First-principles data

Q: What does r2SCAN+rVV10 give for 3R-TaS₂ (R3m)?
A: The effective mass of holes in the a–b plane is 1.1 mₑ and the m_h* (∥ c) is 8.1 mₑ.